Computed values

With r2SCAN on r2SCAN+rVV10 geometries, we obtain for an F atom (bonded to Mo, and to Ti of the surface; one of 3 alike) of intact adsorbed MoF6 on clean C54-TiSi₂(001) (coverage 0.64 per nm²) (remark: the thin slab distorts; the surface is metastable, as it has a lower form; partly dissociated, with a bond stretched by over 18%; at best metastable, as a reacted form is lower; a bond of the surface opens) a Bader charge of F (ground state) of -0.74 e, a Bader charge of F (with the core hole, counting its charge) of -0.06 e, an adsorbate's gain of Bader electrons with the core hole (which overstates the charge transfer) of 0.55 and a range of the initial-state F 1s shifts over the like atoms (highest less lowest) of 0.14 eV.
Calculations on a complex of O-site F and Si-site C (F(O)–C(Si)) in α-quartz SiO₂ in P3₂21, trigonal (charge -1, atom: F with 1 Si at 1.66 Å, part of the defect) with DFT-r2SCAN yield a Bader charge of F (ground state) of -0.87 e.
Calculations on a surface F atom (bonded to 3 Zn; level with the surface's top heavy atom; one of 6 alike) of fluorinated wurtzite ZnO(0001), with 5.6 bridging F per nm² with r2SCAN on r2SCAN+rVV10 geometries (remark: the slab has an unscreened polarization field) yield a Bader charge of F (ground state) of -0.78 e and a Bader charge of F (with the core hole, counting its charge) of -0.04 e.
With r2SCAN on r2SCAN+rVV10 geometries, we obtain for an F atom (in a molecule with no bond to the surface; bonded to Cl; F-Cl 1.67 Å) of intact adsorbed ClF3 on Ru(0001) with a quarter monolayer of atomic oxygen adsorbed at hcp hollows in a (2×2) arrangement (coverage 0.99 per nm²) (remark: partly dissociated, with a bond stretched by over 18%; at best metastable, as a reacted form is lower) a Bader charge of F (ground state) of -0.41 e.